Computed values

compound & space group & system & theory & remark & energy of formation [eV/atom] & lab value \\
\hline
trigonal Sn$_2$As$_2$Te$_5$ & P$\bar{3}$m1, trigonal & P$\bar{3}$m1 site ordering, fraction of unlike pairs = 14% & rev-vdW-DF2 & - & -0.12 & - \\
tetragonal Ni$_5$CuIn$_4$ & P4/mmm, tetragonal & - & vdW-DF-cx & doubtful: it includes the strain energy of another functional's geometry & -0.04 & - \\
monoclinic CaO$_6$Cl$_2$ & C2/c, monoclinic & - & DFT-PBEsol & - & -0.84 & CaO6Cl2 (phase not stated): formation enthalpy = -757 kJ/mol, or -0.872 eV/atom (single crystal, 298 K) \\
monoclinic HfZrTaS$_6$ & Cm, monoclinic & - & vdW-DF-C09 & doubtful: it includes the strain energy of another functional's geometry & -1.64 & - \\
Al2B6N5P3 & P3m1 & - & DFT (LDA) & doubtful: it includes the strain energy of another functional's geometry & -0.69 & - \\
C10H10Cl6IN2P & C2/m & - & HSE06+D3(BJ) & - & -0.21 & - \\
monoclinic ordered GeS$_{0.4}$Se$_{0.4}$Te$_{0.2}$ & C2/m, monoclinic & - & SCAN+rVV10 & doubtful: it includes the strain energy of another functional's geometry & -0.14 & - \\
rhombohedral Na$_3$InCl$_6$ & R3, rhombohedral & - & PET-OMat-S (machine-learned potential) & - & -1.71 & - \\
orthorhombic YCo$_2$Zn & Pmma, orthorhombic & - & SevenNet-0 (machine-learned potential) & - & -0.26 & - \\
tetragonal FeRh$_4$AuGa$_2$ & P4/mmm, tetragonal & - & DFT (LDA) & - & -0.30 & - \\
orthorhombic Sr$_2$P$_2$O$_5$ & Immm, orthorhombic & - & MACE-MPA-0 (machine-learned potential) & doubtful: it relaxed to a cell whose proportions differ from the given one's by over 8% & -2.07 & - \\
Cd2HgMgTe4 & Cm & - & DFT-PBEsol & - & -0.43 & - \\